When h-boron nitride (under 4.5 GPa) is calculated with rev-vdW-DF2, the change in volume is -8.432 %. We ran HSE06@PBE on CdZn5S4Se2 (space group P3m1) and found that its calculated smallest direct gap is 2.273 eV.